Simulation summary

At the DFT-r2SCAN level, Mg1 Mn1 S4 Zn2 in I-42m, #121 shows a Pugh ratio (K/G) of 2.69, a vl of 5.54 km/s, a transverse speed of sound of 2.76 km/s, a vm of 3.10 km/s, a Debye temperature θD of 335 K and a lower limit of lattice thermal conductivity of 0.81 W/m·K.
According to DFT-r2SCAN, Al6 Ga2 Sr1 in P4/mmm, #123 (remark: metallic, and in good metals electrons carry most of the heat) has a Pugh ratio (K/G) of 2.14, a vl of 5.46 km/s, a transverse speed of sound of 2.93 km/s, a vm of 3.27 km/s, a Debye temperature θD of 366 K and a lower limit of lattice thermal conductivity of 0.89 W/m·K.
At the r²SCAN+rVV10 level, Ba3 S1 Se2 in Immm, #71 shows a Pugh ratio (K/G) of 1.73, a vl of 3.97 km/s, a transverse speed of sound of 2.27 km/s, a vm of 2.52 km/s, a Debye temperature θD of 229 K and a lower limit of lattice thermal conductivity of 0.44 W/m·K.
According to DFT-r2SCAN, Ag1 F4 Li1 in C2/c, #15 has a Pugh ratio (K/G) of 1.86, a vl of 4.00 km/s, a transverse speed of sound of 2.24 km/s, a vm of 2.49 km/s, a Debye temperature θD of 324 K and a lower limit of lattice thermal conductivity of 0.90 W/m·K.
According to DFT-r2SCAN, SrGe6N8 in Imm2 has a Pugh ratio (K/G) of 1.64, a vl of 6.46 km/s, a transverse speed of sound of 3.75 km/s, a vm of 4.16 km/s, a Debye temperature θD of 519 K and a lower limit of lattice thermal conductivity of 1.4 W/m·K.
At the DFT-r2SCAN level, Be2 N2 Sr1 in I4/mcm, #140 shows a Pugh ratio (K/G) of 1.50, a vl of 7.54 km/s, a transverse speed of sound of 4.48 km/s, a vm of 4.96 km/s, a Debye temperature θD of 647 K and a lower limit of lattice thermal conductivity of 1.8 W/m·K.
At the DFT-r2SCAN level, B6 Fe2 La5 in R-3m, #166 (remark: metallic, and in good metals electrons carry most of the heat) shows a Pugh ratio (K/G) of 1.09, a vl of 4.52 km/s, a transverse speed of sound of 2.91 km/s, a vm of 3.19 km/s, a Debye temperature θD of 366 K and a lower limit of lattice thermal conductivity of 0.85 W/m·K.
At the DFT-r2SCAN level, Au1 Cr1 Se4 in P2/m, #10 shows a Pugh ratio (K/G) of 1.43, a vl of 3.49 km/s, a transverse speed of sound of 2.10 km/s, a vm of 2.33 km/s, a Debye temperature θD of 245 K and a lower limit of lattice thermal conductivity of 0.53 W/m·K.
At the DFT-r2SCAN level, Al3 Ca2 Sn1 in R-3m, #166 (remark: metallic, and in good metals electrons carry most of the heat) shows a Pugh ratio (K/G) of 1.45, a vl of 5.57 km/s, a transverse speed of sound of 3.34 km/s, a vm of 3.69 km/s, a Debye temperature θD of 389 K and a lower limit of lattice thermal conductivity of 0.85 W/m·K.
According to DFT-r2SCAN, Au1 Ni3 Y4 in Pmm2, #25 (remark: metallic, and in good metals electrons carry most of the heat) has a Pugh ratio (K/G) of 3.29, a vl of 4.03 km/s, a transverse speed of sound of 1.87 km/s, a vm of 2.11 km/s, a Debye temperature θD of 227 K and a lower limit of lattice thermal conductivity of 0.57 W/m·K.
At the r²SCAN+rVV10 level, K1 Na1 Se1 in Pnma, #62 shows a Pugh ratio (K/G) of 1.66, a vl of 3.99 km/s, a transverse speed of sound of 2.31 km/s, a vm of 2.56 km/s, a Debye temperature θD of 253 K and a lower limit of lattice thermal conductivity of 0.53 W/m·K.
At the r²SCAN+rVV10 level, ordered SnTe0.5Se0.5 in R-3m, #166 (remark: metallic, and in good metals electrons carry most of the heat) shows a Pugh ratio (K/G) of 1.58, a vl of 3.84 km/s, a transverse speed of sound of 2.25 km/s, a vm of 2.49 km/s, a Debye temperature θD of 241 K and a lower limit of lattice thermal conductivity of 0.49 W/m·K.
According to DFT-r2SCAN, C1 Fe6 W6 in Fd-3m, #227 (remark: metallic, and in good metals electrons carry most of the heat) has a Pugh ratio (K/G) of 1.98, a vl of 5.55 km/s, a transverse speed of sound of 3.05 km/s, a vm of 3.40 km/s, a Debye temperature θD of 432 K and a lower limit of lattice thermal conductivity of 1.2 W/m·K.
At the r²SCAN+rVV10 level, C12H12N6O4 in P-1, #2 shows a Pugh ratio (K/G) of 2.40, a vl of 3.79 km/s, a transverse speed of sound of 1.96 km/s, a vm of 2.19 km/s, a Debye temperature θD of 307 K and a lower limit of lattice thermal conductivity of 0.95 W/m·K.
According to DFT-r2SCAN, Mo1 Ni6 Pd1 in P4/mmm, #123 (remark: metallic, and in good metals electrons carry most of the heat) has a Pugh ratio (K/G) of 2.35, a vl of 5.94 km/s, a transverse speed of sound of 3.09 km/s, a vm of 3.46 km/s, a Debye temperature θD of 455 K and a lower limit of lattice thermal conductivity of 1.3 W/m·K.
According to DFT-r2SCAN, Rb3ZnH5 in I4/mcm has a Pugh ratio (K/G) of 1.48, a vl of 3.14 km/s, a transverse speed of sound of 1.87 km/s, a vm of 2.07 km/s, a Debye temperature θD of 228 K and a lower limit of lattice thermal conductivity of 0.52 W/m·K.
At the r²SCAN+U level, Fe1 O8 Rh3 Zn2 in R-3m, #166 shows a Pugh ratio (K/G) of 3.27, a vl of 6.39 km/s, a transverse speed of sound of 2.98 km/s, a vm of 3.35 km/s, a Debye temperature θD of 450 K and a lower limit of lattice thermal conductivity of 1.4 W/m·K.
According to r²SCAN+rVV10, K2 S5 in P2_12_12_1, #19 has a Pugh ratio (K/G) of 1.94, a vl of 3.71 km/s, a transverse speed of sound of 2.05 km/s, a vm of 2.28 km/s, a Debye temperature θD of 231 K and a lower limit of lattice thermal conductivity of 0.50 W/m·K.
According to r²SCAN+rVV10, C2H8AgClN2O4 in P2_1/c, #14 has a Pugh ratio (K/G) of 2.35, a vl of 3.61 km/s, a transverse speed of sound of 1.88 km/s, a vm of 2.10 km/s, a Debye temperature θD of 300 K and a lower limit of lattice thermal conductivity of 0.94 W/m·K.
According to DFT-r2SCAN, tetragonal scheelite BiVO4 in I4_1/a, #88 has a Pugh ratio (K/G) of 2.99, a vl of 5.29 km/s, a transverse speed of sound of 2.54 km/s, a vm of 2.86 km/s, a Debye temperature θD of 365 K and a lower limit of lattice thermal conductivity of 1.1 W/m·K.
At the DFT-r2SCAN level, Nb4 Ru1 Ta3 in P4/mmm, #123 (remark: metallic, and in good metals electrons carry most of the heat) shows a Pugh ratio (K/G) of 3.31, a vl of 4.87 km/s, a transverse speed of sound of 2.26 km/s, a vm of 2.54 km/s, a Debye temperature θD of 292 K and a lower limit of lattice thermal conductivity of 0.78 W/m·K.
At the DFT-r2SCAN level, ZrTi2Rh2In3 in Amm2 (remark: metallic, and in good metals electrons carry most of the heat) shows a Pugh ratio (K/G) of 2.22, a vl of 5.02 km/s, a transverse speed of sound of 2.66 km/s, a vm of 2.98 km/s, a Debye temperature θD of 335 K and a lower limit of lattice thermal conductivity of 0.82 W/m·K.
At the DFT-r2SCAN level, Mg4Rh3Ag in R-3m (remark: metallic, and in good metals electrons carry most of the heat) shows a Pugh ratio (K/G) of 2.01, a vl of 5.19 km/s, a transverse speed of sound of 2.84 km/s, a vm of 3.17 km/s, a Debye temperature θD of 380 K and a lower limit of lattice thermal conductivity of 0.98 W/m·K.
At the DFT-r2SCAN level, DyMn12 in I-4m2 (remark: metallic, and in good metals electrons carry most of the heat) shows a Pugh ratio (K/G) of 1.09, a vl of 4.75 km/s, a transverse speed of sound of 3.05 km/s, a vm of 3.35 km/s, a Debye temperature θD of 397 K and a lower limit of lattice thermal conductivity of 0.96 W/m·K.